Calculated properties

| Crystal | Space group | Case | Functional | Remark | Result |
|---|---|---|---|---|---|
| reaction EtCpH* → (EtCp)* + H* on Si-terminated NiSi2(111) precovered with 13.0 Si per nm² | - | 1.15 nm² cell, EtCpH: 1-ethylcyclopentadiene | harmonic transition-state theory on rev-vdW-DF2 | this method missed its lab check on clean surfaces' barriers; the surface itself rearranges; the layer rearranges into a higher form than its reference, and a lower one may exist; the barrier may be too high, as the path starts above the reactants' lowest state | log10 of the backward rate constant in s⁻¹ (300 °C, per site at unit coverages) 4.6 |
| N_O point defect close to the interface of amorphous HfO2 on amorphous InGaZn4O7 | - | a-InGaZn4O7 side, 4.0 Å from interface 2, local coordination 1 Ga + 2 Zn | DFT-HSE06 | one site in one model | net spin moment (charge state +2) 1 μB; length of the N atom's shortest bond, to O (charge state +2) 1.328 Å; intrinsic atomic orbital (IAO) charge of the N atom (charge state +2) -0.52 e; largest Hirshfeld spin of one atom, on N (charge state +2) 0.57 μB |
| β-Si3N4(0001) with F and NH coverages of 6.0 and 6.0 nm⁻², respectively | - | top Si atom (originally bonded to 3 N and 1 F) carrying 1 OH (the surface has 1 F fewer), 1.50 nm² slab cell | r²SCAN+rVV10 | - | Bader charge of the Si atom 3.25 e; total Bader charge of the ligands -0.85 e; outward displacement of the Si atom 0.04 Å; length of the Si atom's shortest bond to the surface 1.70 Å; number of the Si atom's remaining bonds to the surface 3 |
| dissociation of adsorbed SiH3CH3 into SiH2CH3* and H* on Si-terminated Mo3Si(110) bearing 7.4 CH3 per nm² | - | slab cell with a surface area of 1.35 nm² | harmonic transition-state theory on rev-vdW-DF2 | this method missed its lab check on clean surfaces' barriers; the layer rearranges into a lower form than its reference; the layer has a lower arrangement that the search missed; the layer rearranges into a higher form than its reference, and a lower one may exist | log10 of the backward rate constant in s⁻¹ (300 °C, per site at unit coverages) 7.4 |
| a-InGaZnO (In:Ga:Zn = 2:1:3) | - | In atom (with a share of the trapped electrons; neighbours O at 2.10, 2.10 and 2.38 Å; nearest metal Zn at 2.64 Å; 1.61 Å from the defect) at an O vacancy (charge 0; the missing O was bonded to 2 In and 2 Zn; nearest metals In at 1.6 Å, Zn at 1.8 Å, In at 2.3 Å, Zn at 2.5 Å and Zn at 3.4 Å) | LAK ΔSCF on r²SCAN geometries | not checked against measurements; a learned potential made the glass | core-level In 3d binding-energy shift (relative to its element's mean in the defect-free film) -0.29 eV |
| cuprite (Cu2O) | - | Mn interstitial (Mn_i) | DFT-r2SCAN | a lower state may be missing; the guest may have taken a host atom's site | unpaired electrons (charge +1) 4; local moment on the Mn atom (charge +1, in its PAW sphere) 3.85 μB |
| wurtzite GaN | - | Sc-Li pair (Sc_Ga–Li_Ga), q = -2, point group Cs | DFT-r2SCAN | - | mean distance from Li to 4 N neighbours (for the defect's Li) 2.024 Å; net spin moment 0 μB |
| a-InGaZnO (In:Ga:Zn = 2:3:1) | - | O atom (bonded to 1 In, 1 Ga and 1 Zn; 3.83 Å from the defect) at an O vacancy with one H 3.4 Å away (charge -1; as H on metal; the missing O was bonded to 2 In, 1 Ga and 1 Zn; the metals nearest to the vacant site are In at 1.5 Å, In at 1.8 Å, In at 2.6 Å, In at 2.8 Å and Ga at 3.4 Å) | HSE06 on r²SCAN geometries | such values missed their lab check; a learned potential made the glass; metals trap two of the electrons, and in HSE06 such forms are almost never as stable as charge +1 | quadrupole coupling C_Q of ¹⁷O -4.99 MHz |
| fluorine in-diffusion at Rh(110) | - | 1.6 F atoms/nm², from the lowest-energy site within 2.15 Å below the surface to the lowest-energy site at a depth of 2.15–4.3 Å | BEEF-vdW on rescaled rev-vdW-DF2 geometries | not checked against measurements; a host atom moved far off its site | overall barrier (without zero-point energy) 1.26 eV |
| otherwise bare InN(10-10) | - | reaction CH3* + H* → CH4(g) (recombinative desorption) at two bonded surface atoms (In-CH3 and N-H), in-plane supercell area 1.61 nm² | HSE06-D3(BJ)//r²SCAN+rVV10 | r2SCAN+rVV10 missed its lab check on barriers | activation barrier 2.44 eV; reverse barrier (from the adsorbed products) 1.00 eV |
| ZrSiO4 | I41/amd | N on O's site, net spin 1 μB at charge +2 and 0 μB at charge +1, in a metastable form at charge +1 | DFT-HSE06 | one charge is never the lowest (negative U); the same atoms are lower as another defect; such values missed their lab check | emission width at 0 K (electron capture at charge +2) 0.66 eV |
| cubic SrTiO3 | Pm-3m | Br on O's site, in the growth that favours it most, with chemical potentials relative to the elements of -2.48 eV for Br and -4.68 eV for O | r²SCAN with HSE06 band edges | not converged with the cell's size; not checked against measurements | formation energy with Fermi level at valence band top (charge +1) 0.37 eV; formation energy with Fermi level in mid gap 2.04 eV |
| the aqueous cleavage of the Si-N bond of Si(OH)2-NH in the ring Si(OH)2NH(SiH2NH) (a cluster model of silicon nitride) by HF | - | 3 further explicit waters, etchant at 1 mol/L, direct path with no adduct | r²SCAN-D4/SMD//B3LYP-D4 | this method missed its lab check; the change with temperature is unreliable; ωB97M-V's Si-N barriers are far below those from measured etch rates | log10 of the Eyring rate per bond in s⁻¹ (80 °C, 1 mol/L of etchant) 8.7 |
| the reaction Ru(cymene)(tmm)* → Ru(cymene)* + tmm* on Ru(0001) precovered with 10.1 H per nm² | - | 1.59 nm² cell, cymene: p-cymene, tmm: trimethylenemethane | harmonic transition-state theory on optB88-vdW//rev-vdW-DF2 | the same calculation in rev-vdW-DF2 missed its lab check on clean surfaces' barriers; the search may have missed a lower arrangement of the layer; the path may rise further; only an estimate, as no saddle converged; may be too fast, as any rise to the separated fragments isn't counted | log10 of the forward rate constant in s⁻¹ (200 °C) 10.4; log10 of the forward rate constant in s⁻¹ (300 °C) 10.9; log10 of the forward rate constant in s⁻¹ (400 °C) 11.2 |
| bare MgO(100) | - | I atom (bonded to Si, and to Mg of the surface; one of 2 alike) of intact adsorbed SiH2I2, coverage 0.71 per nm² | r²SCAN on r²SCAN+rVV10 geometries | - | Bader charge of I (ground state) -0.63 e; Bader charge of I (with the core hole, counting its charge) 0.07 e; adsorbate's gain of Bader electrons with the core hole (which overstates the charge transfer) 0.14 |
| α-cristobalite SiO2(101) slab bearing 4.9 single silanols (≡Si-OH) per square nanometer of surface | - | band of the bend of OH bonded to Si (mixed with the motion of the slab's own bonds; one mode per cell) at the reacting site before the step O-HfCl3* + H2 → O-HfHCl2* + HCl (earlier: HfCl4 binds at O-H and loses Cl as HCl), 1.6 nm² per periodic cell | DFT-PBEsol | not checked against measurements; less sure, as it couples to atoms that were held | infrared intensity (per cell, field normal to the surface) 41 km/mol |
| ordered Hf0.5Zr0.5O2 | #7 | Ti-Al pair (Ti_Hf–Al_Zr), polar orthorhombic phase, Hf and Zr in alternate (001) planes, charge 0, spin 1/2, about C1 symmetry, nucleus: Zr with 7 O at 2.03 to 2.30 Å, 3.69 Å from the atom with the most spin | PBEsol on HSE06 geometries | a lower, rearranged state exists; the isotropic part is numerically unsure by about 3 MHz; the isotropic part lacks core polarization | isotropic ⁹¹Zr hyperfine coupling a 3.43 MHz |
| W | #229 | W-site Cu at an edge dislocation with b ∥ ⟨100⟩, ⟨100⟩(011) slip system, dislocation line along ⟨011⟩, one defect every 8.9 Å along the dislocation | DFT-PBEsol | - | distance from Cu to its nearest atom (in the bulk) 2.73 Å; Löwdin charge of Cu (in the bulk) 0.65 e |
| NbN | P-6m2 | La migration by the vacancy mechanism, on Nb's site, paired with a vacancy of Nb, rich limits set by the pure elements or spontaneous vacancies, ignoring other compounds | DFT-r2SCAN | this method missed its lab check; diffusion in real samples may be far faster | activation energy of diffusion with equilibrium vacancies (Nb-rich) 5.56 eV; activation energy of diffusion with equilibrium vacancies (N-rich) 2.90 eV |
| amorphous form of InGaZnO4 | - | O atom (bonded to 1 Ga and 2 Zn; 3.17 Å from the defect) at an O vacancy with one H 2.2 Å away (charge -1; as H on metal; the missing O was bonded to 1 In, 1 Ga and 1 Zn; the metals nearest to the vacant site are In at 1.6 Å, Ga at 1.7 Å, Zn at 2.5 Å, Zn at 2.7 Å and Ga at 3.7 Å) | DFT-r2SCAN | such values missed their lab check; a learned potential made the glass; metals trap two of the electrons, and in HSE06 such forms are almost never as stable as charge +1 | quadrupole coupling C_Q of ¹⁷O 4.19 MHz; field-gradient asymmetry η 0.81 |
| Ir(111), with a quarter layer of O in fcc hollows (2×2) | - | intact adsorbed TiBr4, coverage 0.98 per nm² | r²SCAN on r²SCAN+rVV10 geometries | at best metastable, as a reacted form is lower; a bond of the surface opens | work function with the adsorbate 5.74 eV |
| amorphous Al2O3 sandwiched between Mo(110) electrodes with 6.2 additional O atoms/nm² | - | Mo atom (bonded to 1 O at 2.08 Å, 1 H at 2.13 Å and 6 Mo at 2.58 to 3.20 Å; bonded to the added H; in the electrode's outer plane) at H on O's site (1.0 Å outside the electrode's outer plane) in a stack | DFT-r2SCAN | one small model of the interface; the stack has a lower, rebuilt form | Bader charge of Mo (ground state) 0.37 e |
| bare Cu(100) slab | - | C atom (bonded to H and 2 C, and to Cu of the surface; one of 5 alike) of intact adsorbed aniline, adsorbate coverage of 0.99 per nm² | RPBE ΔSCF on r²SCAN+rVV10 geometries | not checked against measurements | core-level C 1s binding-energy shift (relative to C bonded to H and 2 C in gaseous aniline, a mean over 5 such atoms, after adding the adsorbate-free surface's work function) -0.74 eV |
| the reaction Ni(Me-amd)2(g) + 2 SiH(CH3)3(g) → Ni(s) + 2 [CH3][N]1[SiH]2[N]([CH3])[C]12[CH3](g) + 3 C2H6(g) | - | Me-amd: N,N'-dimethylacetamidinate | RPBE//rev-vdW-DF2 | this method missed its lab check, putting depositions too far uphill | electronic reaction energy 1.01 eV; reaction free energy with each gas at 1 bar (200 °C) -0.25 eV; reaction free energy with each gas at 1 bar (300 °C) -0.52 eV; reaction free energy with each gas at 1 bar (400 °C) -0.78 eV |